{"compound": "aqueous-phase Sn–O bond scission in the SnO2 cluster model Sn(OH)3-OSn(OH)3 by HO2⁻ without O–O cleavage in the anion", "system": "3 added explicit waters, c(etchant) = 1 mol/L, via initial addition of the new group to the metal", "method": "ωB97M-V/SMD//B3LYP-D4", "remark": "this method missed its lab check; no saddle was found, so a constrained structure stands in for it; includes the metal's uptake of water; the metal may hold too few waters; forms with a further bridge, which can be much lower, were left out", "electronic energy of the third transition state relative to the separated reactants (Sn-O breaks) [kJ/mol]": -178.3}
{"compound": "an extra Ni atom in amorphous In2O3", "system": "mean over cells' lowest sites", "method": "DD-PBE0 on r2SCAN geometries", "remark": "not checked against measurements; a learned potential made the glass; charge or spin leaves the guest in some cells; an electronic state is unsure; this method may prefer other sites; a charge between them is left out, as it didn't stay on the guest", "transition level above valence band (+2/-1) [eV]": 2.58}
{"compound": "bilayer of GaSe-type Ga2SSe (S-Ga-Ga-Se from the bottom) on HfS2 sliding from AbC AbbA to AbC BccB stacking", "system": "stacking sequence read from the bottom up, capital letters denote anions, lattice-matched by strain", "method": "r2SCAN+rVV10", "remark": "not checked against measurements", "interlayer binding energy (in AbC AbbA stacking) [meV/Å²]": 16.14, "sliding barrier (out of AbC AbbA stacking) [meV per unit cell]": 18.91, "sliding barrier per area (out of AbC AbbA stacking) [meV/Å²]": 1.642, "sliding barrier (out of AbC BccB stacking) [meV per unit cell]": 8.78}
{"compound": "ordered Hf0.5Zr0.5O2", "space_group": "No. 7", "system": "oxygen divacancy (V_{O}–V_{O}), O site with Hf×2, Zr×1 at ⟨d⟩ = 2.11 Å plus O site with Hf×2, Zr×2 at ⟨d⟩ = 2.19 Å, spin moment 1 μB at q = +3, 0 μB at q = +2, metastable configuration for q = +3", "method": "HISS + one-dimensional multiphonon theory with HSE06 coupling", "remark": "one charge is never the lowest (negative U); the pair isn't bound at some charges; from an extrapolated curve; other routes probably dominate; such values missed their lab check badly, and real capture can be far faster", "direct multiphonon capture cross-section at 300 K (electron capture at charge +3) [cm²]": 6.6e-18}
{"compound": "amorphous Hf2Si2O5N2", "system": "reaction Hf-O + HBr → Hf-Br + H-O of one molecule with one Hf-O bond, at one 2.02 Å bond picked for a low transition state, with the attacked Hf bonded to 3 O and 2 N, and the leaving O to 1 Si and 1 Hf at an angle of 104° to the bond", "method": "PBE0-D3(BJ) on r2SCAN+rVV10 geometries", "remark": "a learned potential made the glass; the attacked bond doesn't fully break", "calculated gap of the cell at Γ (at the transition state) [eV]": 4.97, "calculated gap of the cell at Γ (in the product) [eV]": 4.93}
{"compound": "TS1 structure for attack of HCl on VO(OH)2-OVO(OH)2 (a molecular model of V2O5) leading to V–O cleavage in water", "system": "3 further explicit waters, etchant at 1 mol/L, its parts already together, a path on which the metal first binds the new group; at this point: V-Cl forms", "method": "B3LYP-D4/C-PCM", "V-O distance (bond to the leaving group) [Å]": 1.803, "magnitude of the imaginary frequency [cm-1]": 56, "V-Cl distance (forming bond) [Å]": 2.820, "angle between the forming bond and the bond to the leaving group [degrees]": 80}
{"compound": "a single F adatom on Pt(111)", "method": "r2SCAN+rVV10", "remark": "the program warned about an electronic state", "distance to the nearest Pt atom (at its lowest site) [Å]": 1.95, "height above the clean surface's outermost atom (at its lowest site) [Å]": 2.02, "Bader charge (at its lowest site) [e]": -0.56, "magnitude of its Hirshfeld spin moment (at its lowest site) [μB]": 0.00}
{"compound": "Ti", "space_group": "P63/mmc", "system": "Ca migration by the vacancy mechanism, on Ti's site, paired with a vacancy of Ti", "method": "r2SCAN", "remark": "this method missed its lab check on differences between solutes; a structure wasn't relaxed in its final electronic state", "activation energy of diffusion with equilibrium vacancies [eV]": 2.52, "activation energy of diffusion at a fixed vacancy concentration [eV]": 0.18}
{"compound": "wurtzite GaN", "space_group": "P63mc", "system": "Li on Ga's site next to interstitial F, net spin 1 μB at charge -2 and 0 μB at charge -3", "method": "r2SCAN", "remark": "the pair isn't bound at some charges", "mass-weighted displacement ΔQ between the charge states (-2/-3) [amu^½ Å]": 2.67, "largest displacement of an atom between the charge states (-2/-3) [Å]": 0.36}
{"compound": "zincblende BP", "space_group": "No. 216", "system": "Mn in an interstitial position (Mn_{i})", "method": "HSE06", "remark": "a lower state may be missing; a charge may not be stable; this method missed its lab check", "highest stable charge [e]": 2}
{"compound": "Si", "system": "complex formed by Te at a substitutional site and Ga at a substitutional site (Te_{Si}–Ga_{Si}), total magnetic moment 0 μB for q = +1 and 1 μB for q = 0", "method": "HISS", "remark": "depends on the cell's size; this method missed its lab check", "transition level above valence band (+1/0) [eV]": 1.37, "transition level below conduction band (+1/0) [eV]": 0.05}
{"compound": "Ti(CH3)2I2···Al(CH3)2I product complex formed by gas-phase ligand exchange between Ti(CH3)I3 and Al(CH3)3", "system": "singlet state", "method": "ωB97X-D3(BJ)", "Ti-I distance (bond that the reaction breaks) [Å]": 2.80, "Ti-I Mayer bond order (bond that the reaction breaks)": 0.65, "Al-C distance (bond that the reaction breaks) [Å]": 4.38, "Al-C Mayer bond order (bond that the reaction breaks)": 0.00, "Ti-C distance (bond that the reaction forms) [Å]": 2.02, "Ti-C Mayer bond order (bond that the reaction forms)": 1.23}
{"compound": "amorphous In-Ga-Zn oxide (In:Ga:Zn = 1:1:4)", "system": "Zn atom (bonded to 4 O; 2.64 Å from the defect) at interstitial H (charge -1; as a hydroxyl; nearest metals Zn at 2.4 Å, Ga at 2.6 Å, Zn at 2.6 Å, Ga at 2.7 Å and Zn at 2.8 Å)", "method": "LAK on r2SCAN geometries", "remark": "such values missed their lab check; a learned potential made the glass; the structure isn't a minimum in HSE06; it may ionize in a larger cell; metals trap two of the electrons, and in HSE06 such forms are almost never as stable as charge +1; includes a lasting rearrangement of the glass", "quadrupole coupling C_Q of ⁶⁷Zn [MHz]": -17.0}
{"compound": "a parallel bilayer of CdI2 in AbC BcA stacking", "system": "sites lettered from the bottom, anions in capitals", "method": "HSE06-D3(BJ) on r2SCAN+rVV10 geometries", "remark": "not checked against measurements; sensitive to the layer spacing, which this method didn't relax", "energy relative to AbC AbC stacking [meV per unit cell]": 3.79}
{"compound": "α-cristobalite SiO2(101) with 4.9 single silanols per nm²", "system": "band of the Si-O stretch of OH bonded to Si (mixed with the motion of the slab's own bonds; one mode per cell) at the reacting site after the step O-MoCl3(OH)* + H2O → O-MoCl2(OH)2* + HCl (earlier: MoCl5 binds at O-H and loses Cl as HCl, then H2O replaces the grafted group's Cl with OH, releasing HCl), 1.6 nm² cell", "method": "PBEsol", "remark": "such values missed their lab check in r2SCAN+rVV10; the product may have lower forms", "harmonic wavenumber [cm-1]": 920}
{"compound": "amorphous HfO2 on monolayer MoS2", "system": "S atom (bonded to 3 Mo at 2.35 to 2.37 Å; 3.1 Å from the defect's centre; 1.5 Å into the monolayer MoS2 from the other interface) at an S vacancy (charge -2; spin moment 2 μB; 1.5 Å into the monolayer MoS2 from the interface) in a stack", "method": "PBEsol ΔSCF on HSE06+D3(BJ) geometries", "remark": "atoms' shifts narrowly missed their lab check; one small model of the interface; the mean of any spin-split line", "core-level S 2p binding-energy shift (relative to the mean line inside the monolayer MoS2 without the defect) [eV]": -0.91}
{"compound": "wurtzite AlN", "space_group": "P63mc", "system": "O on N's site next to Si on Al's site, charge +1, spin 1/2, about Cs symmetry, nucleus: Si with 3 N at 1.78 Å, part of the defect and with the most spin", "method": "HSE06", "remark": "this charge is never the stable one", "net spin on the atom (in its Voronoi cell) [electrons]": 0.504, "net s spin on the atom (in its PAW sphere) [electrons]": 0.096, "net p spin on the atom (in its PAW sphere) [electrons]": 0.174, "net d spin on the atom (in its PAW sphere) [electrons]": 0.008}
{"compound": "ScF3(100) at its fivefold site", "system": "ligand transfer F* + Al(CH3)3 → CH3* + AlF(CH3)2, which hands CH3 to a top Sc atom (originally bonded to 5 F; already with 1 CH3 in place of as many F), 1.62 nm² supercell", "method": "HSE06-D3(BJ)//r2SCAN+rVV10", "remark": "not checked against measurements", "adsorption energy before reaction (negative if bound) [eV]": -1.79, "reaction energy (from the separated reactants to the separated products) [eV]": 1.40, "reaction energy (from the separated reactants to the adsorbed products, before desorption) [eV]": -0.73, "desorption energy of the gaseous product [eV]": 2.13}
{"compound": "lone Mg ad-atom on Al(111)", "method": "RPBE", "remark": "the same calculation in r2SCAN+rVV10 missed its lab check on metal adatoms", "adsorption energy from the free atom (negative if bound) [eV]": -0.816}
{"compound": "hydroxylated rutile SnO2(110), with 4.7 terminal OH and 4.7 bridging OH per nm²", "system": "ordered monolayer of the silanetriol C10H7F17O3Si (O-H* + R-Si(OH)3 → O-Si(OH)2R* + H2O, R = 1H,1H,2H,2H-perfluorodecyl), 3.11 × 10¹⁴ molecules/cm², 2 per cell", "method": "r2SCAN+rVV10 on rev-vdW-DF2 geometries", "remark": "not checked against measurements; sensitive to the slab's thickness; the silanes aren't cross-linked", "reaction energy per molecule (from the uncoated surface and the gas, negative if favourable) [eV]": -1.41}
{"compound": "a-InGaZnO (In:Ga:Zn = 1:3:6)", "system": "Zn atom (bonded to 4 O; 3.14 Å from the defect) at interstitial H (charge -1; as a hydroxyl; nearest metals Zn at 2.4 Å, Ga at 2.4 Å, Ga at 2.6 Å, Ga at 2.8 Å and Zn at 3.1 Å)", "method": "r2SCAN", "remark": "such values missed their lab check; a learned potential made the glass; metals trap two of the electrons, and in HSE06 such forms are almost never as stable as charge +1", "quadrupole coupling C_Q of ⁶⁷Zn [MHz]": -14.0, "field-gradient asymmetry η": 0.76}
{"compound": "F-43m phase of GaP with Si-for-P substitution at 6.25% of the P positions (doping level 1.5×10²¹ cm⁻³)", "system": "periodic charge-neutral doping, pristine r2SCAN lattice constants, SOC not included", "method": "TASK on r2SCAN geometries", "remark": "not checked against measurements", "Fermi level below the valence band edge [eV]": 0.300, "Fermi level below the conduction band edge [eV]": 2.448}
{"compound": "gallium zinc oxide (amorphous, 1 Ga per 2 Zn)", "system": "Ga atom (bonded to 4 O; 3.99 Å from the defect) at interstitial H (charge -1; as H on metal; nearest metals Zn at 1.6 Å, Zn at 1.7 Å, Ga at 2.7 Å, Zn at 3.0 Å and Ga at 3.5 Å)", "method": "r2SCAN", "remark": "such values missed their lab check; a learned potential made the glass; usually not the lowest form at this charge; includes a lasting rearrangement of the glass", "quadrupole coupling C_Q of ⁷¹Ga [MHz]": 17.9, "field-gradient asymmetry η": 0.80}
{"compound": "gas-phase dissociative ionization e⁻ + HfF3(NMe2) → HfF3 + NMe2⁺ (rearranged) + 2 e⁻", "method": "r2SCAN-D4//ωB97X-D3(BJ)", "remark": "not checked against measurements", "thermochemical threshold energy at 0 K [eV]": 9.90}
{"compound": "elementary step AlCl2I* + * → AlClI* + Cl* on Ni2Al3(10-11) with Al termination", "method": "harmonic transition-state theory on RPBE//rev-vdW-DF2", "log10 of the forward rate constant in s⁻¹ (200 °C)": 9.3, "log10 of the forward rate constant in s⁻¹ (300 °C)": 10.0, "log10 of the forward rate constant in s⁻¹ (400 °C)": 10.5, "log10 of the backward rate constant in s⁻¹ (300 °C, per site at unit coverages)": 8.8, "log10 of the reaction probability per collision from the gas (300 °C)": 0.0}
{"compound": "CC(O)CC(O)O* on Ir(100)", "method": "rev-vdW-DF2", "remark": "this method missed its lab check", "formation energy (against CH4(g), H2O(g) and H2(g)) [eV]": 5.68}
{"compound": "Pb-substituted perovskite SrTiO3 (4 Pb on Sr sites per 8 formula units)", "system": "single stress-free SQS, space group P42mc, pseudocubic axes a ≤ b ≤ c, single-domain response at 0 K and constant strain", "method": "PBEsol", "remark": "the same calculation in r2SCAN+rVV10 missed its lab check; the cell is polar, so this may be a frozen ferroelectric's response; omits the quantum motion that keeps real SrTiO3 non-polar", "permittivity between fields of ±1 MV/cm (along b)": 169, "polarization induced by 1 MV/cm (along b) [μC/cm²]": 14.88, "energy density stored at 1 MV/cm (along b) [J/cm³]": 7.05}
{"compound": "V2AlC", "space_group": "P63/mmc", "system": "Cl trapped at a vacancy of V", "method": "RPBE on rescaled r2SCAN geometries", "remark": "not checked against measurements", "log10 of the vacancies per host atom needed to trap half of the Cl (100 °C)": -48.4, "log10 of the vacancies per host atom needed to trap half of the Cl (400 °C)": -27.4, "log10 of the vacancies per host atom needed to trap half of the Cl (800 °C)": -17.7}
{"compound": "amorphous Ga-Zn oxide (Ga:Zn = 2:1)", "system": "O atom (neighbours Zn at 1.87 Å (which has 4 O), Ga at 1.88 Å (5 O), Zn at 1.95 Å (4 O)), defect-free, quenched sample 8, 1 eV broadening, energy scale calibrated to ZnO's measured peak", "method": "LAK with a full core hole on r2SCAN geometries", "remark": "such values missed their lab check; a learned potential made the glass", "onset of the O K-edge absorption (where the cross-section reaches 0.25 Mb) [eV]": 531.87, "centroid of the O K-edge absorption (over 528 to 548 eV) [eV]": 538.83, "peak energy of the O K-edge absorption (1st of 3 peaks) [eV]": 534.9, "peak energy of the O K-edge absorption (2nd of 3 peaks) [eV]": 542.3, "peak energy of the O K-edge absorption (3rd of 3 peaks) [eV]": 547.1}
{"compound": "Nb substituting for one Rh atom at a depth of 4.0 Å in Rh(110)", "method": "BEEF-vdW on rescaled rev-vdW-DF2 geometries", "remark": "the same calculation in rev-vdW-DF2 missed its lab check on pure metals", "substitution energy (Nb taken from solid Nb, Rh returned to solid Rh) [eV]": -2.00, "segregation energy (from the like site 5.2 Å deep, negative if this site is favored) [eV]": -0.09}
{"compound": "near-interface V_As at the cation-terminated In0.5Ga0.5As(001)/Al2O3 interface", "system": "4.9 Å into the In0.5Ga0.5As from interface 1, the upper cation-terminated (001) face of In0.5Ga0.5As against Al2O3, at a site bonded to 2 Ga + 2 In, Fermi level at the VBM of In0.5Ga0.5As, against grey As", "method": "HSE06", "remark": "one site in one model; not checked against measurements", "formation energy (charge -1) [eV]": 3.67}
{"compound": "amorphous In-Ga-Zn oxide (In:Ga:Zn = 2:3:1)", "system": "O atom (bonded to 2 In and 1 Ga; 2.31 Å from the defect) at an O vacancy holding one H (charge -1; as H on metal; the missing O was bonded to 1 In, 2 Ga and 1 Zn; nearest metals Ga at 1.6 Å, Ga at 1.8 Å, Zn at 2.5 Å, In at 2.8 Å and Ga at 3.3 Å)", "method": "r2SCAN", "remark": "such values missed their lab check; a learned potential made the glass; metals trap two of the electrons, and in HSE06 such forms are almost never as stable as charge +1", "quadrupole coupling C_Q of ¹⁷O [MHz]": 5.48, "field-gradient asymmetry η": 0.32}